formula  space group  method  volume [Å³ per atom]
CaAl₆  Pm3̄m, No. 221  r2SCAN meta-GGA  32.6